Computed values

formula  method  remark  thermochemical threshold Eth(0 K) [eV]
the gas-phase dissociative ionization e⁻ + Pt(C2H4)(CO)3 → Pt(CO)3 + C2H4⁺ + 2 e⁻  ωB97M-V//ωB97X-D3(BJ)  not checked against measurements  10.58